| Crystal | System | Functional | Remark | Segregation energy E_seg referenced to the lowest-energy site in bulk CuAl₂ (negative = favorable) [eV] |
|---|---|---|---|---|
| asymmetric (5̄ 3̄ 4)/(3̄ 2 1) boundary between θ-CuAl₂ grains misoriented by 31° with carbon in interstitial boundary sites | site at rank 1 of 95 in descending stability according to a machine-learned interatomic potential, solute atoms per area 0.91 nm⁻² | r2SCAN | not checked against measurements | -0.83 |